ZrOS [P213] was studied in PBE, where its theoretical VBM–CBM gap equals 2.5 eV.
tetragonal SnCdSeTe [P4/nmm] was studied in LDA, where its theoretical VBM–CBM gap equals 0.0 eV.
A 2D form of HfZrP2ICl was studied in optB88-vdW, where its theoretical VBM–CBM gap equals 1.2 eV.
tetragonal Sr2ZrTiO6 [P4/mmm] was studied in HSE06, where its theoretical VBM–CBM gap equals 3.8 eV.
orthorhombic zirconium dioxide [Pca2_1] (biaxially strained by -1% in the (001) plane) was studied in HSE06@PBE, where its theoretical VBM–CBM gap equals 5.9 eV. In experiments on unstrained ZrO2 (phase not stated), the band gap is 5.83 eV.
trigonal ordered Sc0.5Ga0.5N [P3m1] was studied in GW (G0W0 from PBE), where its theoretical VBM–CBM gap equals 2.9 eV.
Within PBEsol, Ruddlesden-Popper Sr2ZrO4 is found to have a theoretical VBM–CBM gap of 3.2 eV.
ferroelectric lithium tantalate [R3c] (biaxially strained by +1.5% in the (0001) plane) was studied in r2SCAN0, where its theoretical VBM–CBM gap equals 6.3 eV. In the lab, unstrained LiTaO3 (R3c) shows a band gap of 4.8 eV.